First-principles data

Compound	Case	Functional	Core-level Ir 4f7/2 binding energy (from the Fermi level, calibrated to one measured line) [eV]	Core-level Ir 4f7/2 binding-energy shift (relative to the substrate's own line) [eV]	Initial-state part of the Ir 4f7/2 shift (relative to the substrate's own line) [eV]	Final-state (screening) part of the Ir 4f7/2 shift (relative to the substrate's own line) [eV]
clean Ir(111) surface	surface Ir atom (bonded to 9 Ir, and to N of the adsorbate; 0.1 Å above the adsorbate-free surface's top heavy atom; one of 2 alike) beside intact adsorbed N2H4, 0.98 nm⁻² coverage	r²SCAN ΔSCF on r²SCAN+rVV10 geometries	60.72	-0.09	-0.19	0.10